r²SCAN+rVV10 run on amorphous Si3N4 with 4.3 NH2 and 4.3 NH per nm², etch step (*N)2(*NH)SiF + HF(g) + NH3(g) → (*N)2SiF2 + *NH2 + NH3(g) (HF breaking the Si-N back bond (to *NH), with NH3 as the proton's relay), at the Si that starts bonded to F at 1.61, N at 1.70, N at 1.78 and N at 1.82 Å, whose 1.70 Å bond breaks, 1.16 nm² cell (remark: not checked against measurements; a proton is already shared or passed in the adsorbed state; one patch of a glass that a learned potential made; one site of one small amorphous model; the surface is metastable, as it has a lower form) finished: co-adsorption energy of both molecules before reaction (negative if bound) = -1.61 eV